First-principles data

Pt12Si3Ge (Cm) / MS-PBEl (remark: doubtful: it includes the strain energy of another functional's geometry) / energy of mixing from Pt3Si and Pt3Ge in the C2/m structure: 2.807 meV/atom